Calculated properties

amorphous SiO2 with 4.1 OH/nm², reaction O-[C4H12NSi]* + Hf(NO3)4 → O-Hf(NO3)3* + [C4H12NSi]NO3 at a full inhibitor layer of bis(dimethylamino)dimethylsilane (bound by SiMe2(NMe2)2 + H* → SiC4H12N* + C2H7N; 2.1 per nm²), 1.45 nm² slab cell, gas phase at 10 Pa / transition-state theory on HSE06-D3(BJ)//r²SCAN+rVV10 (remark: not checked against measurements; one patch of a glass that a learned potential made; the slab has a lower form; with estimated vibrations) / log10 of the rate constant of the reaction from the adsorbed state in s⁻¹ (250 °C) -14.4
amorphous Al2O3 with 7.2 OH/nm², reaction RuCp2 → Ru(C5H5)* + C5H5* (RuCp2 = bis(cyclopentadienyl)ruthenium), 1.11 nm² slab cell, gas phase at 10 Pa / transition-state theory on optB88-vdW//r²SCAN+rVV10 (remark: r2SCAN+rVV10 missed its lab check on sticking probabilities; a higher saddle may lie on the way; one patch of a glass that a learned potential made; the saddle covers only part of the step; the saddle may be that of another motion; the slab has a lower form; with estimated vibrations) / log10 of the rate constant of the reaction from the adsorbed state in s⁻¹ (250 °C) -19.2
amorphous Si3N4 with 4.3 NH2 and 4.3 NH per nm², reaction N-H* + Ru(tmm)(CO)3 → N-Ru(CO)3(tmm·H)* (Ru(tmm)(CO)3 = tricarbonyl(trimethylenemethane)ruthenium) at a full inhibitor layer of acetylacetone (enol) (bound by Hacac + NH2* → C5H7O2* + NH3; 3.4 per nm²), 1.16 nm² cell, gas at 10 Pa / transition-state theory on optB88-vdW//r²SCAN+rVV10 (remark: not checked against measurements; from a constrained structure, not a true saddle; its edge-sharing tetrahedra may be unusually reactive; one patch of a glass that a learned potential made; the slab has a lower form; with estimated vibrations) / log10 of the rate constant of the reaction from the adsorbed state in s⁻¹ (250 °C) -25.1
bare W(110), reaction [S]* + HfCl4 → Cl* + [S]HfCl3* at a full inhibitor layer of butanethiol (bound by BuSH → C4H9* + S* + ½ H2; 2.7 per nm²), 1.48 nm² cell, gas at 10 Pa / transition-state theory on rev-vdW-DF2//r²SCAN+rVV10 (remark: not checked against measurements; an unconfirmed saddle; the top may be a constrained point on the way into the layer; with estimated vibrations) / log10 of the rate constant of the reaction from the adsorbed state in s⁻¹ (250 °C) 8.2
amorphous Ta2O5 with 4.7 OH/nm², reaction O-H* + MoO2Cl2 → O-MoOCl2(OH)* at a full inhibitor layer of aniline (bound by aniline + OH* → C6H6N* + H2O; 3.9 per nm²), less one molecule per cell,, 1.27 nm² slab cell, gas phase at 10 Pa / transition-state theory on optB88-vdW//r²SCAN+rVV10 (remark: not checked against measurements; an unconfirmed saddle; one patch of a glass that a learned potential made; the slab has a lower form; with estimated vibrations) / log10 of the rate constant of the reaction from the adsorbed state in s⁻¹ (400 °C) 5.1
amorphous HfO2 with 6.7 OH per nm², reaction Hf(NMe2)4 → HfC8H24N4(H)* (in which the surface's O-H bond parts, with what it took from the surface in brackets; Hf(NMe2)4 = tetrakis(dimethylamido)hafnium) at a full inhibitor layer of trimethoxy(phenyl)silane (bound by SiPh(OMe)3 + H* → SiC8H11O2* + CH4O; 2.5 per nm²), less one molecule per cell,, 1.19 nm² cell, gas at 10 Pa / transition-state theory on HSE06-D3(BJ)//r²SCAN+rVV10 (remark: not checked against measurements; one patch of a glass that a learned potential made; the reference layer relaxed to a lower form; with estimated vibrations) / log10 of the rate constant of the reaction from the adsorbed state in s⁻¹ (250 °C) 4.1
bare copper(111), reaction AlMe2(OiPr) → AlMe2* + OiPr* (AlMe2(OiPr) = isopropoxodimethylaluminium), 0.88 nm² slab cell, gas phase at 10 Pa / transition-state theory on optB88-vdW//r²SCAN+rVV10 (remark: r2SCAN+rVV10 missed its lab check on sticking probabilities; with estimated vibrations) / log10 of the rate constant of the reaction from the adsorbed state in s⁻¹ (250 °C) 4.1
bare (100) face of TiN, reaction [C4H9S]* + Mo(NtBu)2(NMe2)2 → NMe2* + [C4H9S]Mo(NtBu)2(NMe2) (Mo(NtBu)2(NMe2)2 = bis(tert-butylimido)bis(dimethylamido)molybdenum) at a full inhibitor layer of butanethiol (bound by BuSH → C4H9S* + ½ H2; 5.6 per nm²), 1.78 nm² slab cell, gas phase at 10 Pa / transition-state theory on optB88-vdW//r²SCAN+rVV10 (remark: not checked against measurements; from a constrained structure, not a true saddle; the reference layer relaxed to a lower form; with estimated vibrations) / log10 of the rate constant of the reaction from the adsorbed state in s⁻¹ (250 °C) -72.6
Ru(0001) with 1 ML of H in fcc hollow sites, reaction MoO2Cl2 → MoOCl2* + O*, 1.01 nm² slab cell, gas phase at 10 Pa / transition-state theory on optB88-vdW//r²SCAN+rVV10 (remark: r2SCAN+rVV10 missed its lab check on sticking probabilities; another reaction may be faster) / log10 of the rate constant of the reaction from the adsorbed state in s⁻¹ (250 °C) 0.8
bare molybdenum(110), reaction SiMe3(NEt2) → SiMe3* + NEt2* (SiMe3(NEt2) = (diethylamino)trimethylsilane), 1.12 nm² slab cell, gas phase at 10 Pa / transition-state theory on rev-vdW-DF2//r²SCAN+rVV10 (remark: this method missed its lab check on sticking probabilities; with estimated vibrations) / log10 of the rate constant of the reaction from the adsorbed state in s⁻¹ (250 °C) 6.7